[r2SCAN] Mg6Rh5Zn (Immm): density of states at the Fermi energy = 0.34 per eV per atom
[r2SCAN+rVV10] monoclinic C4H14Cl2N2O6Zn (#15): energy offset between the first and second valence bands = 0.00 eV
[r2SCAN+U] cubic InMoF6 (#225): K/G = 2.73, speed of longitudinal sound waves = 6.22 km/s, transverse elastic wave velocity vt = 3.09 km/s, average sound velocity = 3.46 km/s, Debye temperature = 397 K, minimum lattice contribution to the thermal conductivity = 1.0 W/(m K)
[r2SCAN+rVV10] KAg2IBr8 (P-1): closest Ag–Br contact distance = 2.63 Å, closest I–Br contact distance = 2.71 Å, closest K–Br contact distance = 3.07 Å
[r2SCAN] monoclinic CuV4O11 (#8): ⟨q_Bader⟩(Cu) = 1.36 e, ⟨q_Bader⟩(V) = 2.32 e, ⟨q_Bader⟩(O) = -0.97 e
[r2SCAN] tetragonal Y2NiAl8 (#123): ΔEf = -0.47 eV per atom
[r2SCAN+rVV10 shifted to the HSE06 gap] monoclinic Ag3Cd2Cl8 (#12): n(0) = 2.82, electronic contribution to the dielectric constant = 7.98, refractive index at a wavelength of 589 nm = 2.13, optical birefringence (λ → ∞) = 1.744, Δn(589 nm) = 0.428, absorption threshold for vertical transitions at α = 1 μm⁻¹ = 0.69 eV
[r2SCAN] Rb2Zn2TeO6 (C2/m): electron effective mass in a direction tilted 6 degrees from the perpendicular to the ab plane = 0.51 m_e, electron mass transverse to that direction = 0.37 m_e
[r2SCAN+rVV10] Ba(OH)2·H2O (Pmc21): single-crystal elastic constant C11 = 111 GPa, single-crystal elastic constant C12 = 36.3 GPa, single-crystal elastic constant C13 = 40.1 GPa, single-crystal elastic constant C22 = 57.2 GPa, single-crystal elastic constant C23 = 29.8 GPa, single-crystal elastic constant C33 = 44.8 GPa
[r2SCAN+rVV10] triclinic KHg2RhCl8 (#2): closest Rh–Cl contact distance = 2.32 Å, closest Hg–Cl contact distance = 2.42 Å, closest K–Cl contact distance = 3.15 Å
[r2SCAN+U] orthorhombic Fe3O2(BO3) (#55): me* = 49.00 m_e
[r2SCAN] tetragonal ScRh4Sn6 (#121): density of states at the Fermi energy including spin-orbit interaction = 0.47 per eV per atom
[r2SCAN] orthorhombic Sc2NiPt2 (#71): size of the spin moment per nickel atom with spin-orbit interaction included = 0.21 μ_B, net spin moment with SOC = 0.28 μB per formula unit
[r2SCAN] tetragonal VPd12Te3 (#123): total magnetic moment per atom = 0.00 Bohr magnetons per atom
[r2SCAN+SOC] orthorhombic BaGeO2S (#63): valence-band spin-splitting energy = 0.00 meV, valence-band linear Rashba/Dresselhaus spin-splitting coefficient = 0.00 eV Å, conduction-band spin splitting Δc = 0.00 meV, spin-splitting coefficient α for conduction electrons = 0.00 eV Å
[r2SCAN] rhombohedral ZnReF6 (#148): ∂Eg/∂p = -16.5 meV/GPa, computed slope of Eg versus the natural logarithm of volume = 0.42 eV, computed dE_g^dir/d ln V = 0.04 eV, normalized volume derivative of the magnetic moment, (V/M)(dM/dV) = 0.02, B = 25.4 GPa
[r2SCAN+rVV10] BaAgSeI (R-3m): ΔEf = -1.36 eV per atom
[r2SCAN] La2Rh4AsP3 (P-4m2) (remark: metallic, and in good metals electrons carry most of the heat): K/G = 2.53, speed of longitudinal sound waves = 5.26 km/s, transverse elastic wave velocity vt = 2.67 km/s, average sound velocity = 3.00 km/s, Debye temperature = 344 K, minimum lattice contribution to the thermal conductivity = 0.88 W/(m K)
[r2SCAN] x-Ca2SiO4: single-crystal elastic constant C44 = 41.9 GPa, single-crystal elastic constant C55 = 29.8 GPa, single-crystal elastic constant C66 = 32.3 GPa, single-crystal elastic constant C15 = 12.6 GPa, single-crystal elastic constant C25 = -17.7 GPa, single-crystal elastic constant C35 = 26.8 GPa
[r2SCAN] tetragonal Sc2CrAlC (#123): interband imaginary permittivity ε″ at 3 eV = 12, interband imaginary permittivity ε″ at 5 eV = 7.7
[r2SCAN+rVV10] Ba3Ga2Sb4 (C2/m): plasma energy = 1.25 eV, rms electron group velocity at EF = 3.77 ×10⁵ m/s, ρ·λ = 128 ×10⁻¹⁶ Ω m², minimum unscreened plasma frequency = 0.86 eV, largest principal value of ωp = 1.60 eV, resistivity scaling figure of merit ρλ for the best axis = 81.9 ×10⁻¹⁶ Ω m²
[r2SCAN+U] tetragonal TlGdCu2F8 (#97): distance to the convex hull = 40 meV per atom, crystallographic density Dx = 6.04 g cm⁻³, ΔEf with SOC = -2.696 eV per atom
[r2SCAN shifted to the HSE06 gap] orthorhombic Sm2PuN4 (#55): n(0) = 2.97, electronic contribution to the dielectric constant = 8.82, refractive index at a wavelength of 589 nm = 4.45, optical birefringence (λ → ∞) = 0.395, Δn(589 nm) = 3.416, absorption threshold for vertical transitions at α = 1 μm⁻¹ = 2.07 eV
[r2SCAN] Y6AsP2Se3 (C2/m): Y 4d PDOS per atom integrated over occupied states = 2.0, As 4s PDOS per atom integrated over occupied states = 1.5, barycentre of the filled part of the As 4s band referenced to the Fermi energy = -11.48 eV, As 4p PDOS per atom integrated over occupied states = 4.0, barycentre of the filled part of the As 4p band referenced to the Fermi energy = -3.29 eV, P 3p PDOS per atom integrated over occupied states = 4.0